{"formula": "Ir", "sg": "Fm-3m", "case": "cleavage through a sheet of interstitial He in the (111) plane, 3.91 He per nm² or 1 per 4 primitive cells of the plane, neutral cell, cut between atomic planes 2.22 Å apart, with He in the crystal before cleaving", "xc": "r²SCAN", "QTAIM atomic charge q(He) [e]": -0.09, "minimum He-Ir distance [Å]": 1.757, "expansion perpendicular to the sheet [Å]": 0.30}